* the transition state of the gas-phase oxidative addition Cu(hfac) + CH3OH → CuH(CH3O)(hfac), singlet path; hfac: hexafluoroacetylacetonate: ωB97X-D3(BJ) imag. freq. (abs. value) 38 cm⁻¹, q_Hirshfeld (first reactant fragment) 0.22 e
* transition state of the gas-phase ligand exchange SiBr4 + Al(N(CH3)2)3 → SiBr3N(CH3)2 + Al(N(CH3)2)2Br, along the singlet reaction coordinate: ωB97X-D3(BJ) imag. freq. (abs. value) 98 cm⁻¹, q_Hirshfeld (first reactant fragment) 0.19 e
* the transition state of the gas-phase ligand exchange BBr3 + SiH2I2 → BBr2I + SiH2BrI, singlet path: ωB97X-D3(BJ) imag. freq. (abs. value) 104 cm⁻¹, q_Hirshfeld (first reactant fragment) -0.14 e
* transition structure for gas-phase silyl-group transfer between MoBr₄ and SiH₂Cl₂ to form Mo(SiHCl₂)Br₃ and HBr, along the triplet reaction coordinate: ωB97X-V imag. freq. (abs. value) 642 cm⁻¹, length of the additional Mo-H bond between the two reactants 1.86 Å, Mo–H Mayer BO (additional inter-reactant bond) 0.29, q_Hirshfeld (first reactant fragment) -0.05 e, net spin population on the first reactant fragment 1.99
* transition state of the gas-phase ligand exchange Rh(EtCp)(chd) + Al(CH3)3 → Rh(CH3)(chd) + Al(EtCp)(CH3)2, singlet path, step 1 of 2; chd: 1,3-cyclohexadiene: ωB97X-D3(BJ) imag. freq. (abs. value) 117 cm⁻¹, q_Hirshfeld (first reactant fragment) 0.28 e
* the transition state of the gas-phase protolysis Pt(CH3O)(CH3)2Cp + CH3OH → Pt(CH3O)2(CH3)Cp + CH4, singlet path: ωB97X-D3(BJ) imag. freq. (abs. value) 1023 cm⁻¹, length of the additional Pt-H bond between the two reactants 1.85 Å, Pt–H Mayer BO (additional inter-reactant bond) 0.14, q_Hirshfeld (first reactant fragment) 0.17 e
* gas-phase protonolysis TS for Nb(CH₃O)Cl₄ + CH₃OH → Nb(CH₃O)₂Cl₃ + HCl, along the singlet reaction coordinate: ωB97X-D3(BJ) imag. freq. (abs. value) 480 cm⁻¹, q_Hirshfeld (first reactant fragment) 0.00 e
* transition state of the gas-phase abstraction Al(CH3CH(CH3)O)(CH3)2 + H → Al(CH3CH(CH3)O)(CH2)(CH3) + H2, along the doublet reaction coordinate: ωB97X-D3(BJ) imag. freq. (abs. value) 1443 cm⁻¹, q_Hirshfeld (first reactant fragment) 0.02 e, net spin population on the first reactant fragment 0.57
* the transition state of the gas-phase protolysis MoO(CH3O)2Cl2 + CH3OH → MoO(CH3O)3Cl + HCl, singlet path: ωB97X-D3(BJ) imag. freq. (abs. value) 423 cm⁻¹, q_Hirshfeld (first reactant fragment) -0.01 e
* gas-phase protonolysis TS for MoCl₅ + CH₃CH₂OH → Mo(CH₃CH₂O)Cl₄ + HCl, along the doublet reaction coordinate: ωB97X-D3(BJ) imag. freq. (abs. value) 913 cm⁻¹, q_Hirshfeld (first reactant fragment) -0.08 e, net spin population on the first reactant fragment 1.00
* transition state of the gas-phase abstraction Rh(EtCp)(CO)2 + Br → Rh(cyclo[C(CHCH3)CHCHCHCH])(CO)2 + HBr, along the doublet reaction coordinate: ωB97X-D3(BJ) imag. freq. (abs. value) 921 cm⁻¹, q_Hirshfeld (first reactant fragment) 0.24 e, net spin population on the first reactant fragment 0.72
* TS for the homogeneous vapor-phase exchange of ligands that converts In(CH₃)₃ and SiCl(CH₃)₃ into In(CH₃)₂Cl and Si(CH₃)₄, along the singlet reaction coordinate: ωB97X-D3(BJ) imag. freq. (abs. value) 250 cm⁻¹, q_Hirshfeld (first reactant fragment) 0.01 e
* gas-phase protonolysis TS for SiBr₄ + (CH₃)₃CNH₂ → SiBr₃NHC(CH₃)₃ + HBr, along the singlet reaction coordinate: ωB97X-D3(BJ) imag. freq. (abs. value) 118 cm⁻¹, q_Hirshfeld (first reactant fragment) -0.33 e
* transition state of the gas-phase protolysis Pt(MeCp)(CH3)3 + (CH3)3CNH2 → Pt((CH3)3CNH)(MeCp)(CH3)2 + CH4, along the singlet reaction coordinate: ωB97X-D3(BJ) imag. freq. (abs. value) 1462 cm⁻¹, length of the additional Pt-H bond between the two reactants 1.94 Å, Pt–H Mayer BO (additional inter-reactant bond) 0.12, q_Hirshfeld (first reactant fragment) 0.06 e
* the transition state of the gas-phase insertion SiH(N(CH3)2)3 + GeH2 → CH3N(CH3)Si(GeH3)(N(CH3)2)N(CH3)CH3, singlet path: ωB97X-D3(BJ) imag. freq. (abs. value) 218 cm⁻¹, q_Hirshfeld (first reactant fragment) 0.09 e
* transition state of the gas-phase abstraction Rh(C2H4)2(acac) + Cl → Rh(CH3C(O)CHC(CH2)O)(C2H4)2 + HCl, doublet path; acac: acetylacetonate: ωB97X-D3(BJ) imag. freq. (abs. value) 1044 cm⁻¹, length of the additional C-Cl bond between the two reactants 2.83 Å, C–Cl Mayer BO (additional inter-reactant bond) 0.12, q_Hirshfeld (first reactant fragment) 0.19 e, net spin population on the first reactant fragment 0.57
* the transition state of the gas-phase protolysis BCl3 + (CH3)3CNH2 → BCl2NHC(CH3)3 + HCl, singlet path: ωB97X-D3(BJ) imag. freq. (abs. value) 578 cm⁻¹, q_Hirshfeld (first reactant fragment) -0.32 e
* the transition state of the gas-phase reaction MoCp2 + cyclo[NHSiH2NHSiH2] → MoH(cyclo[NSiH2NHSiH2])Cp2, triplet path; second reactant: a molecular model of a silazane ring of two Si; surface modeled: silicon nitride: ωB97X-D3(BJ) imag. freq. (abs. value) 1254 cm⁻¹, q_Hirshfeld (first reactant fragment) 0.18 e, net spin population on the first reactant fragment 1.86
* the transition state of the gas-phase oxidative addition Mo(EtCp)2 + CH4 → MoH(EtCp)2(CH3), triplet path: ωB97X-D3(BJ) imag. freq. (abs. value) 883 cm⁻¹, q_Hirshfeld (first reactant fragment) 0.08 e, net spin population on the first reactant fragment 1.90
* transition structure for the gas-phase insertion reaction between BBr₃ and SiF₂ to give BBr₂SiBrF₂, along the singlet reaction coordinate: ωB97X-D3(BJ) imag. freq. (abs. value) 192 cm⁻¹, q_Hirshfeld (first reactant fragment) 0.02 e
* the transition state of the gas-phase ligand exchange Ru(C2H5)Cp(CO)2 + BCl3 → RuCpCl(CO)2 + BCl2CH2CH3, singlet path: ωB97X-D3(BJ) imag. freq. (abs. value) 146 cm⁻¹, q_Hirshfeld (first reactant fragment) 0.51 e
* gas-phase protonolysis TS for MoO₂Br₂ + CH₃SH → MoO₂(CH₃S)Br + HBr, along the singlet reaction coordinate: ωB97X-D3(BJ) imag. freq. (abs. value) 287 cm⁻¹, q_Hirshfeld (first reactant fragment) -0.09 e
* transition state of the gas-phase ligand exchange Mo(N(CH3)2)4 + AlH3 → MoH(N(CH3)2)3 + AlH2(N(CH3)2), step 2 of 2 on the singlet surface: ωB97X-D3(BJ) imag. freq. (abs. value) 71 cm⁻¹, length of the additional Mo-Al bond between the two reactants 2.77 Å, Mo–Al Mayer BO (additional inter-reactant bond) 0.35, q_Hirshfeld (first reactant fragment) 0.20 e
* transition state for the gas-phase addition reaction MoO₂Cl₂ + H₂S → MoO(OH)(SH)Cl₂, along the singlet reaction coordinate: ωB97X-D3(BJ) imag. freq. (abs. value) 1503 cm⁻¹, q_Hirshfeld (first reactant fragment) -0.07 e